Simulation summary

PBEsol run on Pb3In2O6 [I4/mmm] finished: lowest optical phonon at the zone centre (negative if imaginary) = -143.9 cm⁻¹
PBE+D3(BJ) run on Ge3Si3N8 [Pm], -3% (001) biaxial strain (remark: doubtful) finished: hole mass (harmonic mean over directions) = 5.091 m_e
BLYP run on Nb4AsP3 [C2], [010] axis strained uniaxially by +2% (remark: doubtful) finished: density of states within about 0.2 eV of the Fermi level = 0.174 states/eV per atom
PBEsol run on LiAu2CuSe2 [P-6m2] finished: formation energy = -0.1 eV per atom